| Compound | Space group | Case | Functional | Remark | Result |
|---|---|---|---|---|---|
| La3IrIn3Sn2 | P-62m, no. 189 | - | HSE03 | - | bulk modulus K 70 GPa |
| Mn2IrCo2NiGa2 | P-4m2, no. 115 | Fe replacing Co (site 1 of 2), substituted fraction x = 1/8 | PBEsol | - | substitution energy E_sub 0.30 eV |
| Fe3PtNi2(110) surface | P4/mmm, no. 123 | thickness t = 7.3 Å | LDA | - | N(E) within ~0.2 eV of E_F 1.127 states/eV per atom; highest spin moment of any atom 3.072 Bohr magnetons |
| CaPtGe | P21/c, no. 14 | - | optB86b-vdW | doubtful: it includes the strain energy of another functional's geometry | enthalpy of formation -0.91 eV/atom |
| YBiO2I2 | P4mm, no. 99 | - | r2SCAN+D3(BJ) | - | enthalpy of formation -2.18 eV/atom |
| CaRu2C2(100) surface | I4/mmm, no. 139 | thickness t = 7.5 Å | r2SCAN | - | N(E) within ~0.2 eV of E_F 0.306 states/eV per atom |
| CoPt4Pd(110) surface | P4/mmm, no. 123 | thickness t = 5.8 Å | r2SCAN | - | work function Φ 5.32 eV |
| CuSiO3 | Pmma, no. 51 | Au replacing Cu, substituted fraction x = 1/6 | r2SCAN+rVV10 | not the ground state | M_tot per cell 4 Bohr magnetons; highest spin moment of any atom 0.725 Bohr magnetons |
| AuCu(110) surface | Pm-3m, no. 221 | thickness t = 4.3 Å | WC | doubtful: it includes the strain energy of another functional's geometry | surface formation energy 1.27 J/m2 |
| ordered BeHg0.5Zn0.5TeSe | Cm, no. 8 | - | r2SCAN | - | average distance between Te and its 4 nearest neighbours 2.589 angstrom; average distance between Se and its 4 nearest neighbours 2.447 angstrom |
| Mg3Zr2Ga3 | Pmmm | Cd substituting for Mg (site 1 of 3), 1 in 12 | AM05 | doubtful: it includes the strain energy of another functional's geometry | substitution energy E_sub -0.18 eV |
| ordered WS1.5Te0.5 | P2/m, no. 10 | neutral S-site vacancy (site 2 of 3), relative to the pure elements, supercell of 24 atoms | LDA | doubtful: it includes the strain energy of another functional's geometry | defect formation energy 3.96 eV |
| PbCd3Se3S | Cm, no. 8 | - | optB86b-vdW | doubtful: it includes the strain energy of another functional's geometry | energy of mixing ΔE_mix (reference states: PbCd3S4 and PbCd3Se4, both in space group Cm) -1.718 meV per atom |
| Zr2InN | P63/mmc, no. 194 | P replacing N, substituted fraction x = 1/8 | LDA | - | N(E) within ~0.4 eV of E_F 0.426 states/eV per atom |
| Hf2Zr7(10-10) surface | P-62m, no. 189 | thickness t = 14.9 Å | r2SCAN | - | N(E) within ~0.2 eV of E_F 1.263 states/eV per atom |
| Sc6Zn5Sn(010) surface | Cmmm, no. 65 | thickness t = 21.3 Å | r2SCAN | - | N(E) within ~0.2 eV of E_F 0.900 states/eV per atom |
| InAl3Sb3As | P1 | - | PBEsol | - | enthalpy of formation -0.15 eV/atom |
| Ir5Ge7 | I4mm | - | r2SCAN | - | lattice parameter a 8.026 angstrom; lattice parameter c 6.139 angstrom |
| LiBaAs | P-6m2, no. 187 | Rb replacing Ba, substituted fraction x = 1/8 | r2SCAN+D3(BJ) | - | computed widest band gap in the vicinity of the Fermi level 1.096 eV; computed gap between the highest occupied and lowest unoccupied levels 0.000 eV |
| Ta2W2Mo3P7 | P3m1 | neutral Ta interstitial, 56-atom cell | HSE06 | - | N(E) within ~0.4 eV of E_F 0.309 states/eV per atom |
| Ag6SnSb | P4/mmm, no. 123 | neutral Sn-site vacancy, 32-atom supercell | LDA | - | N(E) within ~0.4 eV of E_F 0.305 states/eV per atom |
| FePt2Ni | P4/mmm, no. 123 | In replacing Ni, substituted fraction x = 1/8 | r2SCAN | doubtful | M_tot per cell 39.68 Bohr magnetons |
| Au2Cu3Al2(001) surface | C2/m, no. 12 | thickness t = 6.3 Å | r2SCAN | - | surface formation energy 1.21 J/m2 |
| Hg5SeTe4 | I-4 | - | PET-MAD-S 1.6 (machine-learned potential) | - | enthalpy of formation -0.22 eV/atom |